First-principles data

tetragonal Nb3CuAg in I4mm, #107 was studied in MS1 (remark: doubtful: it includes the strain energy of another functional's geometry), where its energy relative to the composition-weighted average of Nb3Cu2 and Nb3Ag2 in their I4/mmm forms equals 9.017 meV per atom.